DFT results

InAl3BAs5 (R3m), (11-20) surface, 7.9 Å film | r2SCAN+D3(BJ)-ATM | ionization energy 5.32 eV
Ge<sub>2</sub>Sb<sub>4</sub>Se<sub>3</sub>Te<sub>5</sub> (R3m, no. 160), Sb-site Sn (Sn<sub>Sb</sub>) (site 1 of 4), 25% Sn-doped | rVV10 | lattice parameter a 4.230 angstrom | c-axis length 82.35 angstrom | mean dopant-site bond length (CN = 6) 3.154 angstrom | change in average atomic volume -0.615 %